DFT results

ZnTiSiO₅ (space group Cc, no. 9), indium-on-zinc substitution, 1 out of 4 by r2SCAN -> total magnetization of the cell 1 Bohr magnetons, largest single-site spin moment (m_max) 0.502 Bohr magnetons
tantalum(V) oxide (space group Pmmn, no. 59), cerium-on-tantalum substitution, 12.5% Ce-doped by PBEsol (remark: doubtful: the moment doesn't fit the electron count, so bands are partly filled on this k-mesh) -> total magnetization of the cell 0.625 Bohr magnetons, largest single-site spin moment (m_max) 0.075 Bohr magnetons
ordered In₀.₂₅Ga₀.₅Al₀.₂₅Sb (space group P-4m2, no. 115), neutral gallium vacancy defect, 32-atom simulation cell by PBEsol (remark: doubtful) -> total magnetization of the cell 0.182 Bohr magnetons, largest single-site spin moment (m_max) 0.012 Bohr magnetons
ordered Hf₀.₅Ti₀.₅GeO₄ (space group Cm, no. 8), neutral germanium self-interstitial, 36-atom simulation cell by r2SCAN+rVV10 -> total magnetization of the cell 2 Bohr magnetons, largest single-site spin moment (m_max) 0.638 Bohr magnetons
SnN2 (space group Pa-3), neutral N vacancy, 24-atom cell by rVV10 (remark: doubtful) -> total magnetization of the cell 0.002 Bohr magnetons, largest single-site spin moment (m_max) 0.000 Bohr magnetons
NaLiSiH6 (space group P312), neutral Li-on-Si antisite, 72-atom cell by PBEsol (remark: doubtful: the moment doesn't fit the electron count, so bands are partly filled on this k-mesh) -> total magnetization of the cell 0.778 Bohr magnetons, largest single-site spin moment (m_max) 0.079 Bohr magnetons
Sr2ZnO3 (space group Pnma), P substituting for O (site 1 of 3), 1 in 24 by r2SCAN+D4 -> total magnetization of the cell 1 Bohr magnetons, largest single-site spin moment (m_max) 0.384 Bohr magnetons
manganese(II) hexafluorotitanate (space group Fm-3m, no. 225), chlorine-on-fluorine substitution, 1 out of 24 by r2SCAN+rVV10 -> total magnetization of the cell 20 Bohr magnetons, largest single-site spin moment (m_max) 4.375 Bohr magnetons
MgVI₄, neutral iodine-on-vanadium antisite in a sheet, 36-atom simulation cell by r2SCAN -> total magnetization of the cell 16 Bohr magnetons, largest single-site spin moment (m_max) 2.807 Bohr magnetons
YAuO₂ (space group P6₃/mmc, no. 194), neutral yttrium vacancy defect, 32-atom simulation cell by PBEsol -> total magnetization of the cell 2.998 Bohr magnetons, largest single-site spin moment (m_max) 0.225 Bohr magnetons
Ca₃MgO₄ (space group Pmmm, no. 47), neutral magnesium vacancy defect, 32-atom simulation cell by MS-B86bl (remark: doubtful: the moment doesn't fit the electron count, so bands are partly filled on this k-mesh) -> total magnetization of the cell 1.881 Bohr magnetons, largest single-site spin moment (m_max) 0.268 Bohr magnetons
Cu2ZnGeTe4 (space group I-42m), Nb substituting for Ge, 1 in 5 by r2SCAN+rVV10 -> total magnetization of the cell 1 Bohr magnetons, largest single-site spin moment (m_max) 0.850 Bohr magnetons
ordered MgSe₀.₅Te₀.₅ (space group R-3m, no. 166), neutral magnesium self-interstitial, 52-atom simulation cell by mBEEF (remark: doubtful: the moment doesn't fit the electron count, so bands are partly filled on this k-mesh) -> total magnetization of the cell 0.998 Bohr magnetons, largest single-site spin moment (m_max) 0.028 Bohr magnetons
Fr₃Cu₃As₂ (space group R-3m, no. 166), tin-on-arsenic substitution, 1 out of 8 by r2SCAN -> total magnetization of the cell 1 Bohr magnetons, largest single-site spin moment (m_max) 0.134 Bohr magnetons
strontium dialuminate (space group C2/c, no. 15), vanadium-on-strontium substitution, 1 out of 4 by PBEsol -> total magnetization of the cell 3 Bohr magnetons, largest single-site spin moment (m_max) 2.403 Bohr magnetons
copper zinc tin sulfide (space group I-42m, no. 121), chromium-on-zinc substitution, 1 out of 5 by r2SCAN -> total magnetization of the cell 4 Bohr magnetons, largest single-site spin moment (m_max) 3.439 Bohr magnetons
ZrTaN₃ (space group Pnma, no. 62), germanium-on-tantalum substitution, 1 out of 8 by r2SCAN+D3(BJ)-ATM -> total magnetization of the cell 0.999 Bohr magnetons, largest single-site spin moment (m_max) 0.602 Bohr magnetons
RbSO₄F (space group P-1, no. 2), phosphorus-on-oxygen substitution (site 4 of 4), 1 out of 16 by r2SCAN -> total magnetization of the cell 1 Bohr magnetons, largest single-site spin moment (m_max) 0.209 Bohr magnetons
ordered LuTa₀.₅Nb₀.₅O₄ (space group P2, no. 3), titanium-on-lutetium substitution (site 2 of 2), 1 out of 4 by r2SCAN -> total magnetization of the cell 1 Bohr magnetons, largest single-site spin moment (m_max) 0.678 Bohr magnetons
CrCu3Se4 (space group P-43m), Ga substituting for Cr, 1 in 4 by HSE06 -> total magnetization of the cell 1.029 Bohr magnetons, largest single-site spin moment (m_max) 2.370 Bohr magnetons
K2PtC6N6 (space group P-31m), Al substituting for C, 1 in 18 by PBEsol -> total magnetization of the cell 1 Bohr magnetons, largest single-site spin moment (m_max) 0.662 Bohr magnetons
Cu2HgBr3I (space group P1), Te substituting for I, 1 in 5 by r2SCAN+D3(BJ)-ATM -> total magnetization of the cell 0.957 Bohr magnetons, largest single-site spin moment (m_max) 0.159 Bohr magnetons
Rb₄HCl₂Br (space group P2/m, no. 10), neutral chlorine vacancy defect (site 2 of 2), 32-atom simulation cell by PBEsol -> total magnetization of the cell 1 Bohr magnetons, largest single-site spin moment (m_max) 0.017 Bohr magnetons
ordered In₀.₅Al₀.₅As₀.₅Sb₀.₅ (space group P3m1, no. 156), magnesium-on-indium substitution (next to 1 As and 3 Sb), 1 out of 8 by r2SCAN (remark: doubtful: the moment doesn't fit the electron count, so bands are partly filled on this k-mesh) -> total magnetization of the cell 0.556 Bohr magnetons, largest single-site spin moment (m_max) 0.071 Bohr magnetons